Simulation summary

| Compound | Space group | Theory | Orbital moment of the most magnetic atom in r2SCAN [μB] |
|---|---|---|---|
| Cs2AgFeF6 | P4/mmm | r2SCAN with spin-orbit coupling in second variation | 0.010 |
| Rb2NaFeF6 | Fm-3m | r2SCAN with spin-orbit coupling in second variation | 0.009 |
| rutile manganese(II) fluoride | - | r2SCAN with spin-orbit coupling in second variation | 0.000 |
| CrMoH$_{2}$Cl$_{4}$ | #83 | r2SCAN with spin-orbit coupling in second variation | -0.021 |
| Mn2WF7 | C2/m | r2SCAN with spin-orbit coupling in second variation | 0.002 |
| TaCo$_{2}$IrH | #123 | r2SCAN with spin-orbit coupling in second variation | 0.014 |